Calculated properties

With r²SCAN, we obtain for LaPdGeN (P4/nmm) a ΔE$_{f}$ of -1.03 eV per atom.
Calculations on ZrRuIn (Cmcm) with PET-OMat-S (machine-learned potential) yield a ΔE$_{f}$ of -0.34 eV per atom.
With HSE06, we obtain for Sc$_{3}$Rh$_{2}$In$_{3}$ (P$\bar{6}$2m) (remark: doubtful: it includes the strain energy of another functional's geometry) a ΔE$_{f}$ of -0.82 eV per atom.
Calculations on Sc$_{3}$Pt$_{2}$ (P$\bar{3}$m1) with r2SCAN+rVV10 (remark: doubtful: it includes the strain energy of another functional's geometry) yield a ΔE$_{f}$ of -1.16 eV per atom.
Calculations on FrK$_{2}$Ag$_{2}$AuBi$_{2}$ (C2/m) with PET-MAD-S 1.6 (machine-learned potential) yield a ΔE$_{f}$ of -0.38 eV per atom.
Calculations on ZrNi$_{2}$Cu (I4/mmm) with MACE-MPA-0 (machine-learned potential) yield a ΔE$_{f}$ of -0.32 eV per atom.
With AM05, we obtain for ZrTaC (C2/m) (remark: doubtful: it includes the strain energy of another functional's geometry) a ΔE$_{f}$ of -0.62 eV per atom.
With PBEsol, we obtain for Ba$_{3}$CaTe$_{4}$ (Cmmm) a ΔE$_{f}$ of -1.73 eV per atom.
Calculations on Ruddlesden-Popper SrSm$_{2}$Al$_{2}$O$_{7}$ with MACE-MPA-0 (machine-learned potential) yield a ΔE$_{f}$ of -3.36 eV per atom.
Calculations on HfZrCuSi$_{4}$ (Cmcm) with PBEsol yield a ΔE$_{f}$ of -0.65 eV per atom.
Calculations on Fr$_{2}$TaOCl$_{5}$ (I4mm) with SOGGA (remark: doubtful: it includes the strain energy of another functional's geometry) yield a ΔE$_{f}$ of -1.88 eV per atom.
With MACE-MPA-0 (machine-learned potential), we obtain for Sc6CuTeSe (P-6) a ΔE$_{f}$ of -0.66 eV per atom.